DFT results

Crystal & Space group & Case & Theory & Remark & Result & measured \\
\hline
2H-TaSe2 & P63/mmc & -0.8% uniaxial strain along [1-100] & HSE06+D3(BJ) & - & calculated band gap Eg 0.0 eV & unstrained TaSe2 (2H, P63/mmc): band gap 0 eV (a metal, no gap) \\
WTa2TiN4 & P3m1, #156 & - & hybrid DFT (HSE06) & - & density of states N(E) averaged over approximately EF ± 0.2 eV 0.163 states/eV per atom & - \\
RuMn4Ta & F-43m, #216 & +2% biaxial strain parallel to (111) & MACE-MPA-0 (machine-learned potential) & - & lowest zone-center optical phonon frequency (negative if imaginary) -33.03 1/cm & - \\
InLi2BS4 & I-4, #82 & - & DFT-LDA & doubtful & directional harmonic mean hole mass ⟨1/mh*⟩⁻¹ 1.139 mₑ & - \\
CrTa & Pm-3m, #221 & - & vdW-DF3-opt2 & - & density of states N(E) averaged over approximately EF ± 0.2 eV 0.955 states/eV per atom; mean Fermi velocity ⟨vF⟩ 5.018 10⁵ m/s & - \\
AuInS2 & R-3m & - & hybrid DFT (HSE06) & - & electron band mass 0.22 mₑ & - \\
Cu2CdGeSe4 & I-4 & on the lattice of Cu2ZnGeSe4 & DFT (r2SCAN) & - & lowest zone-center optical phonon frequency (negative if imaginary) 43.52 1/cm & - \\
AlAu4 & I4/m, #87 & - & vdW-DF-cx & - & density of states N(E) averaged over approximately EF ± 0.4 eV 0.283 states/eV per atom & - \\